{"compound": "KGaSnS4", "space_group": "I-4", "method": "vdW-DF-cx", "calculated band gap [eV]": 2.48, "experiment": "KGaSnS4 (cubic, Pa-3): band gap = 2.1 eV"}
{"compound": "V2CoNi2Si4", "space_group": "P3m1", "method": "r2SCAN+SOC", "calculated band gap [eV]": 0.00}
{"compound": "BeMn4Se3Te2", "space_group": "Imm2", "method": "HSE06", "remark": "not the ground state", "calculated band gap [eV]": 1.38}
{"compound": "RuIn3", "space_group": "P4_2/mnm", "system": "[100] axis strained uniaxially by +1%", "method": "GGA-PBEsol", "calculated band gap [eV]": 0.17}